DFT results

formula; symmetry; system; method; plasma energy of the free electrons [eV]
LuHCl; P4/nmm, no. 129; -; r²SCAN+rVV10, from the optical spectrum; 3.24
Li₆Al₅H₅; R3̄m, no. 166; wavelength: 633, thickness: 10; r²SCAN+rVV10, from the optical spectrum; 5.09
Tl₂PbZr₂S₄; P3̄m1, no. 164; -; r²SCAN+rVV10, from the optical spectrum; 4.54
Na₂₀Sr₆P₃; P3̄, no. 147; wavelength: 633, thickness: 10; PBEsol, from the optical spectrum; 3.64
Li13Cu4Cl9; Cmmm; wavelength: 729, thickness: 10; r²SCAN, from the optical spectrum; 2.85
LiSnSb; F4̄3m, no. 216; wavelength: 210, thickness: 10; r²SCAN, from the optical spectrum; 2.91
CaGaAl; Pnma, no. 62; -; r²SCAN, from the optical spectrum; 2.88
hexagonal Laves phase zirconium dialuminide; -; -; r²SCAN, from the optical spectrum; 2.26
Na₂PdCl₅; C2/m, no. 12; wavelength: 633, thickness: 10; r²SCAN+rVV10, from the optical spectrum; 2.39
NaLi₂Ge; Fm3̄m, no. 225; -; r²SCAN, from the optical spectrum; 4.93
Ca₃Ga₂Ge; Cmcm, no. 63; -; r²SCAN+rVV10, from the optical spectrum; 3.00
PtZnGa; F4̄3m, no. 216; -; r²SCAN, from the optical spectrum; 8.25
PtBe; P2₁3, no. 198; -; r²SCAN, from the optical spectrum; 4.42
Li₂MgGa₃; I4₁/amd, no. 141; -; r²SCAN, from the optical spectrum; 5.78
Sc₂TaAlC₂; P6₃/mmc, no. 194; wavelength: 633, thickness: 10; PBEsol, from the optical spectrum; 4.56
Pd3ZnSb8; R-3; -; r²SCAN, from the optical spectrum; 3.89
PtInGa; F4̄3m, no. 216; -; r²SCAN+rVV10, from the optical spectrum; 8.14
Ba₂TaNbO₆; Fm3̄m, no. 225; -; r²SCAN, from the optical spectrum; 4.26
In₅Sn₃Ta₄S₈; P3m1, no. 156; -; r²SCAN+rVV10, from the optical spectrum; 4.87
BaRhSi; Pnma; -; r²SCAN, from the optical spectrum; 2.43
SrCu; P6₃/mmc, no. 194; -; r²SCAN, from the optical spectrum; 3.96
titanium tritelluride; P2₁/m, no. 11; -; r²SCAN+rVV10, from the optical spectrum; 3.62
Au₃Cd; I4/mmm, no. 139; -; r²SCAN, from the optical spectrum; 7.55
Hg₂AuTaF₆; P3̄1m, no. 162; -; r²SCAN, from the optical spectrum; 5.38
Sc3TaC2; R-3m; -; r²SCAN, from the optical spectrum; 2.53
TaSe₄; Cccm, no. 66; -; r²SCAN, from the optical spectrum; 2.43
Li₃CaHg₂; P6/mmm, no. 191; wavelength: 555, thickness: 10; PBEsol, from the optical spectrum; 5.12
LiCu₄As; Cmcm, no. 63; -; r²SCAN+rVV10, from the optical spectrum; 4.94
Sr3Pd3GeP2; P-62m; wavelength: 633, thickness: 10; r²SCAN, from the optical spectrum; 4.07
Ba₃Nb₂O₇; I4/mmm, no. 139; wavelength: 633, thickness: 200; PBEsol, from the optical spectrum; 3.40
CaYPt₂; Fm3̄m, no. 225; -; r²SCAN, from the optical spectrum; 6.52
Ba2Zn; I4/mmm; -; r²SCAN+rVV10, from the optical spectrum; 3.59